With r2SCAN meta-GGA, we obtain for rhombohedral BS3Te4Y8 (space group #166) an a-axis length of 8.113 Å and a unit-cell edge length c of 21.01 Å.
Calculations on Mn substituting for Ni in Ti4Ni2O (space group Fd-3m) (1 in 8) with r2SCAN meta-GGA yield an a-axis length of 11.29 Å, a ⟨d⟩ from the doped site to its 12 NNs of 2.681 Å and a relative change in mean atomic volume of 0.110 %.
With r2SCAN meta-GGA, we obtain for a cadmium atom occupying an indium lattice site (Cd_In) in cubic HfPdAgIn intermetallic (space group #216) (1/8 substitution) an a-axis length of 6.621 Å, a ⟨d⟩ from the doped site to its 8 NNs of 2.865 Å and a relative change in mean atomic volume of -0.205 %.
Calculations on orthorhombic Sr2In3 intermetallic (space group #43) with r2SCAN meta-GGA yield an a-axis length of 11.42 Å, a length of lattice vector b of 16.74 Å and a unit-cell edge length c of 6.702 Å.
With r2SCAN meta-GGA, we obtain for tetragonal ordered Hf0.2Zr0.4Ti0.4N (space group #107) an a-axis length of 3.153 Å and a unit-cell edge length c of 22.29 Å.
With DFT (PBEsol), we obtain for a hafnium atom occupying a titanium lattice site (Hf_Ti) in orthorhombic Ti2V2GaS8 (titanium vanadium gallium sulfide) (space group #44) (1/4 substitution) an a-axis length of 6.777 Å, a length of lattice vector b of 6.971 Å, a unit-cell edge length c of 9.759 Å, a ⟨d⟩ from the doped site to its 6 NNs of 2.511 Å and a relative change in mean atomic volume of 1.815 %.
With r2SCAN meta-GGA, we obtain for I substituting for Se (site 5 of 5) in MgZn5SSe5 (space group Pm) (1 in 10) an a-axis length of 7.059 Å, a length of lattice vector b of 4.065 Å, a unit-cell edge length c of 9.919 Å, a ⟨d⟩ from the doped site to its 4 NNs of 2.820 Å and a relative change in mean atomic volume of 4.350 %.
With r2SCAN meta-GGA, we obtain for a selenium atom occupying an arsenic lattice site (Se_As) in triclinic AsNb5P5Ta (space group #1) (1/4 substitution) an a-axis length of 3.353 Å, a length of lattice vector b of 3.359 Å, a unit-cell edge length c of 17.42 Å, a ⟨d⟩ from the doped site to its 6 NNs of 2.609 Å and a relative change in mean atomic volume of 0.005 %.
With r2SCAN meta-GGA, we obtain for monoclinic TiWO3 (titanium tungsten oxide) (space group #12) an a-axis length of 11.41 Å, a length of lattice vector b of 2.805 Å, a unit-cell edge length c of 7.050 Å, a density of 8.782 g/cm3, a nearest-neighbor distance averaged over all atoms of 1.992 Å and a lattice parameter β (conventional cell) of 110.3 degrees.
With DFT (PBEsol), we obtain for a silicon atom occupying a germanium lattice site (Si_Ge) in orthorhombic CdGeO4Sn (space group #26) (1/4 substitution) an a-axis length of 3.193 Å, a length of lattice vector b of 9.279 Å, a unit-cell edge length c of 6.172 Å, a ⟨d⟩ from the doped site to its 3 NNs of 1.696 Å and a relative change in mean atomic volume of -0.090 %.
With r2SCAN+D3(BJ), we obtain for SnW2MoS8 (space group Pmm2) an a-axis length of 3.249 Å, a length of lattice vector b of 12.22 Å and a unit-cell edge length c of 5.821 Å.
Calculations on P substituting for Te in Cu2HgGeS3Te (space group Cm) (1 in 4) with r2SCAN meta-GGA yield an a-axis length of 7.997 Å, a length of lattice vector b of 7.916 Å, a unit-cell edge length c of 6.691 Å, a ⟨d⟩ from the doped site to its 4 NNs of 2.305 Å and a relative change in mean atomic volume of -2.328 %.
With r2SCAN meta-GGA, we obtain for a lead atom occupying a silver lattice site (Pb_Ag) in L12 AgPt3 (space group #221) (with 12.5% lead) an a-axis length of 3.987 Å, a ⟨d⟩ from the doped site to its 12 NNs of 2.852 Å and a relative change in mean atomic volume of 1.113 %.
With HSE06 hybrid DFT, we obtain for a nitrogen atom occupying an oxygen lattice site (N_O) (site 3 of 7) in monoclinic ordered Ge0.2Si0.8O2 (space group #8) (1/20 substitution) an a-axis length of 14.13 Å, a length of lattice vector b of 7.282 Å, a unit-cell edge length c of 7.284 Å, a ⟨d⟩ from the doped site to its 2 NNs of 1.724 Å and a relative change in mean atomic volume of 1.229 %.
Calculations on As substituting for O (site 1 of 3) in Ca2Al2O5 (space group Ima2) (10% As) with HSE06 hybrid DFT yield an a-axis length of 15.74 Å, a length of lattice vector b of 5.232 Å, a unit-cell edge length c of 5.244 Å, a ⟨d⟩ from the doped site to its 2 NNs of 2.525 Å and a relative change in mean atomic volume of 6.335 %.
Calculations on orthorhombic CSiTiV (space group #25) with r2SCAN meta-GGA yield an a-axis length of 2.895 Å, a length of lattice vector b of 5.541 Å and a unit-cell edge length c of 6.306 Å.
Calculations on an iodine atom occupying a bromine lattice site (I_Br) (next to 1 Li) in triclinic LiSnBr3 (lithium tin bromide) (space group #2) (1/18 substitution) with r2SCAN meta-GGA yield an a-axis length of 4.370 Å, a length of lattice vector b of 7.276 Å, a unit-cell edge length c of 10.28 Å, a mean shortest interatomic distance from the doping site of 2.771 Å and a relative change in mean atomic volume of 1.582 %.
With HSE06 hybrid DFT, we obtain for a manganese atom occupying a magnesium lattice site (Mn_Mg) (6-fold site) in orthorhombic Mg2O4Si (space group #36) (1/12 substitution) an a-axis length of 2.764 Å, a length of lattice vector b of 9.429 Å, a unit-cell edge length c of 9.387 Å, a ⟨d⟩ from the doped site to its 6 NNs of 2.126 Å and a relative change in mean atomic volume of 1.093 %.
Calculations on cubic YRuIn3 intermetallic (space group #221) with r2SCAN meta-GGA yield an a-axis length of 6.834 Å.
With r2SCAN meta-GGA, we obtain for a sheet of Si2Te an a-axis length of 3.833 Å, a length of lattice vector b of 3.993 Å and a height difference Δz between the highest and lowest atoms of 7.236 Å.
Calculations on a tungsten atom occupying a molybdenum lattice site (W_Mo) in hexagonal HfZrMoN3 (hafnium zirconium molybdenum nitride) (space group #186) (1/8 substitution) with r2SCAN meta-GGA yield an a-axis length of 3.045 Å, a unit-cell edge length c of 16.68 Å, a ⟨d⟩ from the doped site to its 6 NNs of 2.161 Å and a relative change in mean atomic volume of -0.006 %.
Calculations on tetragonal TiPd7 intermetallic (space group #139) with r2SCAN meta-GGA yield an a-axis length of 3.902 Å, a unit-cell edge length c of 15.61 Å, a density of 11.08 g/cm3, a nearest-neighbor distance averaged over all atoms of 2.724 Å and a minimum atomic pair distance r_min of 2.712 Å.
With r2SCAN meta-GGA, we obtain for a copper atom occupying a platinum lattice site (Cu_Pt) in monoclinic B2CaPdPt6Sr2 (space group #12) (1/18 substitution) an a-axis length of 9.605 Å, a length of lattice vector b of 5.527 Å, a unit-cell edge length c of 8.364 Å, a ⟨d⟩ from the doped site to its 2 NNs of 2.208 Å and a relative change in mean atomic volume of -0.378 %.
With r2SCAN meta-GGA, we obtain for triclinic La6P2Se3Sn (space group #2) an a-axis length of 4.371 Å, a length of lattice vector b of 8.771 Å and a unit-cell edge length c of 9.786 Å.